First-principles data

| Compound | Symmetry | System | Method | Ionization potential [eV] |
|---|---|---|---|---|
| ZnCrF6 | R-3, no. 148 | (01-12) surface plane, outermost layer F, subsurface 2 F, from the bulk band edges | HSE | 10.6 |